DFT results

SrSe (Fm-3m), on the lattice of SrS | DFT-PBE (remark: without LO-TO splitting) | ω_max(Γ) 161 cm⁻¹; vs observed: unstrained SrSe (Fm-3m): zone-centre TO phonon = 141 cm⁻¹